First-principles data

V4GeC2 (space group Cmcm) | DFT (r2SCAN) | principal EFG component Vzz at the Ge site 1.87 ×10²¹ V/m² | ηQ(Ge) 0.98 | absolute value of eQV_zz/h at the germanium nucleus 8.85 MHz | highest Ge NQR frequency 1.36 MHz | principal EFG component Vzz at the C site -0.63 ×10²¹ V/m² | ηQ(C) 0.40
orthorhombic Ba₃Pd₂As₂ (space group Immm) | r2SCAN+rVV10 | density of states at the Fermi level 0.33 per eV per atom